DFT results

Task: estimate the r²SCAN+rVV10 result for a Bi(0001) coating on Pd2Si(0001).
Answer: work of separation 1.14 J/m², contact angle (CA) 0 degrees and film–substrate separation 2.37 Å

Q: What does r²SCAN+rVV10 with HSE06 band edges give for R-3m Ba3As2O8(0001) on P63mc ZnO(11-20)?
A: The VBM of the film relative to the substrate is -0.52 eV and the CBM of the film relative to the substrate is 3.23 eV.

Q: What does DFT-r2SCAN give for the a-HfO2/crystalline Ni3Mo interface, with 2 interfacial O atoms per nm² (remark: a learned potential made the glass)?
A: The metal work function after separation from the dielectric is 5.337 eV and the W_sep (unrelaxed) is 2.776 J/m².

Q: What does r²SCAN+rVV10 give for a cubic PtP2(100)/tetragonal SnF4(001) stack?
A: The work of separation is 0.48 J/m², the d_min (film–substrate) is 2.40 Å and the interface dipole barrier is -1.60 eV.

Q: What does r²SCAN with hybrid band edges give for amorphous Al0.8Ca0.2O1.4 on GaP (remark: a learned potential made the glass; this method failed its lab check)?
A: The electron injection barrier is 1.882 eV and the hole injection barrier is 2.866 eV.

Task: estimate the a dielectric-dependent hybrid with spin–orbit coupling result for La0.5Y0.5LuO3/BaHf0.5Ti0.5O3 on BaHf0.5Ti0.5O3(001) (remark: this method failed a lab check: barrier for electrons).
Answer: CBM of the second layer relative to the first layer -2.811 eV

Q: What does r²SCAN+rVV10 with HSE06 band edges give for the monoclinic HfZrO4(001) [ferroelectric hafnia (100)]/rhombohedral AlF3(01-12) interface?
A: The VBM of the film relative to the substrate is 3.23 eV and the CBM of the film relative to the substrate is -1.80 eV.

Task: estimate the HSE06 with spin–orbit coupling result for the Ge/Zn0.625Hg0.375S interface, pseudomorphic on GaAs(110) (remark: this method failed a lab check: barrier for electrons).
Answer: CBM of the second layer relative to the first layer -0.436 eV

Task: estimate the r²SCAN+rVV10 result for Ag(001) on MgSiN2(100) (β-NaFeO2 structure).
Answer: film–substrate separation 2.15 Å

Task: estimate the r²SCAN+rVV10 result for a CuPd(110) coating on B-ended VB2(0001).
Answer: work of separation 3.78 J/m², interfacial work of adhesion (bounded above by 2γ of the metal) 3.78 J/m², contact angle (CA) 20 degrees and film–substrate separation 1.86 Å

Task: estimate the r²SCAN+rVV10 result for a cubic KZnF3(100)/cubic Cs2TeBr6(100) stack.
Answer: work of separation 0.21 J/m², d_min (film–substrate) 3.20 Å and interface dipole barrier -0.19 eV

Q: What does r²SCAN+rVV10 with HSE06 band edges give for P4/mmm BaNb4O6(001) on P63mc BeO(10-10) (remark: this method failed a lab check: a barrier's change between two metals on one substrate)?
A: The E_c − E_F at the interface is 5.51 eV and the E_F − E_v at the interface is 4.08 eV.

Q: What does r²SCAN+rVV10 give for bilayer VO(OH)2?
A: The work of separation is 0.903 J/m², the shear-mode force constant per unit area is 174.3 GPa/nm and the van der Waals gap (nucleus to nucleus) is 0.455 Å.

Q: What does r²SCAN+rVV10 give for a cubic AlAs(110)/GaSe(0001) (P63/mmc) stack?
A: The work of separation is 0.19 J/m², the d_min (film–substrate) is 3.57 Å and the interface dipole barrier is 0.02 eV.

Q: What does DFT-r2SCAN give for Ga- or In-site Cd at the In0.5Ga0.5As-on-InP(001) interface (1.43 × 10¹⁴ atoms per square centimeter)?
A: The dopant energy at the interface relative to that in bulk InP is -0.22 eV, the dopant energy at the interface relative to that in bulk In0.5Ga0.5As is 0.08 eV and the solute energy within In0.5Ga0.5As referenced to that within InP is -0.29 eV.

Q: What does r²SCAN+rVV10 give for an AlB2-type YSi2(10-10)/cubic ScAl3(100) stack?
A: The work of separation is 2.74 J/m², the d_min (film–substrate) is 2.61 Å and the work function of the film minus that of the substrate is 0.87 eV.

Task: estimate the DFT-r2SCAN result for Ni substituting for Ti at the TiSi(101)/Si(001) interface (1.69 × 10¹⁴ atoms per square centimeter) (remark: another sort of site lies lower; a lone dopant may differ; an idealized interface; this method failed its lab check).
Answer: energy of an interstitial in bulk Si relative to the main interface site 0.53 eV, energy of the interstitial configuration at the interface, measured from the primary interface site -1.68 eV, site energy w.r.t. the main interface site (substituting for Ti, 1st TiSi atomic layer) 0.00 eV, relative energy (Ti site in the 2nd atomic layer of TiSi vs. main interface site) 0.05 eV, relative energy ΔE at the substitutional Ti site in the third atomic layer of TiSi (main interface site taken as zero) 0.21 eV and energy for Ti-site substitution in the TiSi interior with respect to the main interfacial site 0.22 eV

Q: What does r²SCAN with HSE06 band edges give for the GaN(000-1)/LaSe interface (remark: this method failed its lab check)?
A: The E_c − E_F at the interface is 1.17 eV and the E_F − E_v at the interface is 1.98 eV.

Task: estimate the r²SCAN+rVV10 with HSE06 band edges result for I4/mmm TiGa3(001) on R-3m NaHF2(01-12) (remark: this method failed a lab check: a barrier's change between two metals on one substrate).
Answer: E_c − E_F at the interface 1.44 eV and E_F − E_v at the interface 7.97 eV

Task: estimate the r²SCAN+rVV10 with HSE06 band edges result for the orthorhombic Ba2ZnAs2(010)/monoclinic ScNbO4(11-1) interface.
Answer: VBM of the film relative to the substrate 3.85 eV and CBM of the film relative to the substrate -0.17 eV

Task: estimate the a dielectric-dependent hybrid with spin–orbit coupling result for the Bi0.5Y0.5GaO3/SrSnO3 interface, pseudomorphic on PbTiO3(001).
Answer: VBM of the first layer relative to the second layer 1.669 eV, computed bandgap of the first layer 4.229 eV and computed bandgap of the second layer 4.632 eV

Task: estimate the DFT-r2SCAN result for BeS (F-43m) (remark: a coarse k-mesh leaves it low).
Answer: dielectric constant ε(∞) 4.9

Q: What does r²SCAN with HSE06 band edges give for the AlGaN2(0001)/C49-TiSi2 interface (remark: this method failed its lab check)?
A: The E_c − E_F at the interface is 1.33 eV and the E_F − E_v at the interface is 2.86 eV.

Task: estimate the r²SCAN+rVV10 result for a Sb(0001) coating on ZnWO4(010).
Answer: film–substrate separation 2.66 Å

Q: What does r²SCAN+rVV10 give for a tetragonal FeNi(100)/tetragonal Mo5Si3(110) stack?
A: The work of separation is 5.03 J/m², the d_min (film–substrate) is 2.23 Å and the work function of the film minus that of the substrate is -0.07 eV.

Q: What does DFT-r2SCAN give for HfW2 on GaAs(001)?
A: The interfacial energy σ is 0.46 J/m².

Task: estimate the r²SCAN+rVV10 result for a hexagonal Hf2S(0001)/orthorhombic antiperovskite Sr3SiO(010) stack.
Answer: d_min (film–substrate) 1.97 Å and interface dipole barrier 1.98 eV

Task: estimate the r²SCAN+rVV10 result for R-3m PtCoO2(01-12) on F-43m SiC(110).
Answer: d_min (film–substrate) 1.72 Å and interface dipole barrier -0.06 eV

Q: What does r²SCAN+rVV10 give for a B2 PrMg(100)/tetragonal SrO2(001) stack?
A: The d_min (film–substrate) is 1.98 Å and the interface dipole barrier is -1.30 eV.

Task: estimate the r²SCAN with HSE06 band edges result for TiRe on 3C-SiC(110) (remark: this method failed its lab check).
Answer: E_c − E_F at the interface 0.34 eV and E_F − E_v at the interface 1.89 eV

Q: What does r²SCAN+rVV10 with HSE06 band edges give for a Ni(111) coating on NaCl(110)?
A: The E_c − E_F at the interface is 2.53 eV.

Q: What does DFT-r2SCAN give for the a-SiO2/Bi3Lu interface (remark: a learned potential made the glass)?
A: The effective workfunction Φ_eff is 4.173 eV, the metal work function after separation from the dielectric is 3.902 eV and the W_sep (unrelaxed) is 0.671 J/m².